DFT results

r2SCAN+rVV10 with HSE06 band edges gives titanium monosilicide (110) [Pnma]/potassium antimonide (10-11) [P63/mmc] (remark: this method failed a lab check: a barrier's change between two metals on one substrate) an electron barrier of -0.15 eV and a hole barrier of 1.02 eV.